How well do first-principles methods describe Na3PS4 (I-43m)?

Density
- measured: 2.2 g/cm³ (cubic, approximate value)
- calculated, optB86b-vdW: 2.27 g/cm³
- calculated, r2SCAN+rVV10: 2.29 g/cm³
- calculated, DFT (PBEsol): 2.289 g/cm³
- calculated, HSE06 hybrid DFT: 2.2 g/cm³
- calculated, r2SCAN meta-GGA: 2.23 g/cm³

Lattice constant a
- measured: 6.997 Å (cubic)
- calculated, DFT (PBEsol): 6.918 Å